r2SCAN+rVV10 gives Ti2VPt (Ama2, no. 40) an enthalpy of formation of -0.64 eV/atom. DFT-HSE06 gives ordered Al0.5In0.5P0.5Sb0.5 (Pm, no. 6) a calculated band gap of 0.82 eV. rev-vdW-DF2 gives TaW2SnS8 (P3m1, no. 156) an enthalpy of formation of -0.77 eV/atom. PET-OMat-S (machine-learned potential) gives ZrMn2Zn3 (P4/mmm, no. 123) (-1% biaxial strain in the (001) plane) a total energy per atom referenced to zero strain of 0.485 meV per atom and a mean biaxial stress (tension positive) of -0.475 GPa.